Computed values

## ScNi2Sb2 in P4/nmm
r2SCAN meta-GGA results
electrons per atom (filled shells, Sb 5p): 3.7
band centre from the Fermi level (filled shells, Sb 5p): -4.21 eV

## VZnKCl₆ in #15
r2SCAN+U+rVV10 results
electrons per atom (filled shells, Cl 3p): 5.6
band centre from the valence band top (filled shells, Cl 3p): -2.31 eV

## CuTeSe₃ in #2
r2SCAN+rVV10 results
electrons per atom (filled shells, Cu 3d): 9.6
band centre from the Fermi level (filled shells, Cu 3d): -2.88 eV
electrons per atom (filled shells, Te 5s): 1.9
band centre from the Fermi level (filled shells, Te 5s): -12.01 eV
electrons per atom (filled shells, Te 5p): 3.5
band centre from the Fermi level (filled shells, Te 5p): -4.23 eV

## Fe₂₀Ti₃B₆ in #225
r2SCAN meta-GGA results
electrons per atom (filled shells, Ti 3d): 2.9
band centre from the Fermi level (filled shells, Ti 3d): -2.17 eV
electrons per atom (filled shells, Fe 3d): 6.7
band centre from the Fermi level (filled shells, Fe 3d): -2.82 eV
electrons per atom (filled shells, B 2p): 3.0
band centre from the Fermi level (filled shells, B 2p): -4.31 eV

## Fe₆MnGe in #187
r2SCAN meta-GGA results
electrons per atom (filled shells, Ge 4p): 3.4
band centre from the Fermi level (filled shells, Ge 4p): -4.46 eV

## ZnCuRhTi in #119
r2SCAN meta-GGA results
electrons per atom (filled shells, Ti 3d): 3.0
band centre from the Fermi level (filled shells, Ti 3d): -2.41 eV
electrons per atom (filled shells, Rh 4d): 8.5
band centre from the Fermi level (filled shells, Rh 4d): -3.16 eV
electrons per atom (filled shells, Cu 3d): 9.7
band centre from the Fermi level (filled shells, Cu 3d): -3.82 eV

## Hg₂AgAsO₄ in #55
r2SCAN meta-GGA results
electrons per atom (filled shells, As 4p): 1.2
band centre from the valence band top (filled shells, As 4p): -5.08 eV
electrons per atom (filled shells, O 2p): 5.1
band centre from the valence band top (filled shells, O 2p): -3.03 eV

## In₃Au₄AgBa₂ in #115
r2SCAN meta-GGA results
electrons per atom (filled shells, In 5s): 1.5
band centre from the Fermi level (filled shells, In 5s): -5.46 eV
electrons per atom (filled shells, In 5p): 2.5
band centre from the Fermi level (filled shells, In 5p): -2.66 eV